Simulation summary

compound, space group, theory, remark, formation enthalpy [eV/atom]
Al5PSb4, R3m, optB86b-vdW, doubtful: it includes the strain energy of another functional's geometry, -0.2
SbSeO, #139, DFT-r2SCAN, -, -0.7